Simulation summary

crystal & system & method & remark & result \\
\hline
reaction tmm* → CH2C(CH)CH2* + H* on Ru(10-11) & tmm: trimethylenemethane & r2SCAN+rVV10//rev-vdW-DF2 & not checked against measurements & ΔE$_{rxn}$ (species adsorbed separately) -0.21 eV \\
borophosphosilicate glass with three B and two P to 14 Si (modelled as Si28B6P4O75) & reaction B-O + H2 → B-H + H-O of one molecule with one B-O bond, at one 1.36 Å bond picked for a low product, with the attacked B bonded to 3 O, and the leaving O to 1 B and 1 Si at an angle of 149° to the bond & r2SCAN+rVV10 & this method missed its lab check on reaction energies; the glass is a bond-switching model; other bonds change too & net reaction energy E$_{rxn}$ (reference: molecule in vacuum and empty glass matrix, negative values favorable) 0.38 eV \\